Computed values

| Formula | Space group | Case | Method | Remark | Result |
|---|---|---|---|---|---|
| Pt<sub>5</sub>FeZn<sub>4</sub> | P4/mmm | - | GGA-PBEsol | - | average volume per atom 14 Å³ per atom |
| Mg<sub>2</sub>RhAl<sub>3</sub> | R-3m | - | r²SCAN+SOC | - | average volume per atom 17 Å³ per atom |
| Sc5Sb | Cmmm | at 0.5 GPa | MS-PBEl | - | electronic density of states near the Fermi level (within about 0.2 eV) 1.496 states/eV per atom |
| Ga6P4SbAs | C222 | on the lattice of In6P4SbAs | r²SCAN | - | mean NN distance 2.597 angstrom; average Ga-site bond length (4 nearest neighbors) 2.620 angstrom |
| IrRu<sub>5</sub> | Cmmm | at 12 GPa | r²SCAN | - | a-axis lattice constant 3.760 angstrom; b-axis lattice constant 11.27 angstrom; lattice constant c 3.759 angstrom; ρ<sub>calc</sub> 14.54 g/cm3; mean NN distance 2.648 angstrom; d<sub>min</sub>(Ru–first shell) 2.642 angstrom |
| NbO<sub>2</sub> (niobium dioxide) | Fmm2 | - | r²SCAN+D3(BJ) | - | electronic density of states near the Fermi level (within about 0.2 eV) 0.466 states/eV per atom; mean Fermi velocity ⟨v<sub>F</sub>⟩ 2.870 10⁵ m/s |
| Cu<sub>2</sub>HgGeS<sub>2</sub>Se<sub>2</sub> | Fmm2 | - | SevenNet-0 (machine-learned potential) | - | average volume per atom 22 Å³ per atom |
| Te<sub>3</sub>As<sub>4</sub> | R-3m | - | rev-vdW-DF2 | - | average volume per atom 26 Å³ per atom |
| Rb<sub>3</sub>AgNa<sub>2</sub>Li<sub>2</sub>Te<sub>4</sub> | Fmm2 | - | GGA-PBEsol | - | CBM effective mass 0.23 m_0 |
| InAuS | R-3m | - | PET-OMat-S (machine-learned potential) | - | average volume per atom 26 Å³ per atom |
| C<sub>3</sub>H<sub>12</sub>GaN | R3m | at 8 GPa | r²SCAN+D3(BJ) | without LO-TO splitting | highest Γ-point phonon frequency 3172 cm⁻¹ |
| Ti<sub>4</sub>MnPd<sub>3</sub> | P4/mmm | - | AM05 | - | electronic density of states near the Fermi level (within about 0.2 eV) 1.036 states/eV per atom |
| Ag<sub>2</sub>Cr<sub>2</sub>TiSe<sub>6</sub> | P-31m | - | GGA-PBEsol | - | magnetic moment per atom 0.5 μB/atom |
| MoNb<sub>3</sub>CrN<sub>5</sub> | Imm2 | - | r²SCAN | - | average volume per atom 10 Å³ per atom |
| Ba<sub>3</sub>Hf<sub>2</sub>S<sub>7</sub> | I4/mmm | - | PET-OMat-S (machine-learned potential) | - | average volume per atom 27 Å³ per atom |
| Rb<sub>3</sub>VSeTe<sub>3</sub> | R3m | keeping the Rb<sub>3</sub>NbSeTe<sub>3</sub> lattice | DD-PBE0 | - | computed bandgap energy 1.9 eV |
| La<sub>2</sub>Ir<sub>3</sub>CuGa<sub>4</sub> | P-4m2 | - | PET-OMat-S (machine-learned potential) | - | formation energy -0.6 eV per atom |
| InScS<sub>2</sub> | P2 | - | HSE | - | computed direct gap E<sub>g</sub>,dir 0.312 eV |
| Cu3Au-type PuPd<sub>3</sub> | - | - | PET-OMat-S (machine-learned potential) | not the ground state | formation energy -0.6 eV per atom |
| W2SnSe4Te2 | P3m1 | - | r²SCAN+rVV10 | - | formation energy -0.3 eV per atom |
| VCoGe | P4/nmm | - | GGA-PBEsol | - | a-axis lattice constant 3.990 angstrom; lattice constant c 5.322 angstrom; ρ<sub>calc</sub> 7.152 g/cm3; mean NN distance 2.371 angstrom; minimum pair distance r<sub>min</sub> around Co sites 2.310 angstrom |
| Be<sub>4</sub>FeSn | F-43m | - | PET-OMat-S (machine-learned potential) | - | arithmetic mean of the Voigt and Reuss shear moduli 98.54 GPa; Young's modulus (Voigt–Reuss–Hill average) 242.2 GPa; second-order elastic constant C<sub>11</sub> 298.9 GPa; second-order elastic constant C<sub>12</sub> 74.08 GPa; second-order elastic constant C<sub>44</sub> 90.25 GPa; Hill-averaged Poisson ratio 0.229 |
| K<sub>4</sub>CuP<sub>2</sub> | R-3m | - | r²SCAN | - | computed bandgap energy 0.0 eV |
| CaMgS<sub>2</sub> | Pmmn | - | HSE | - | computed direct gap E<sub>g</sub>,dir 3.002 eV |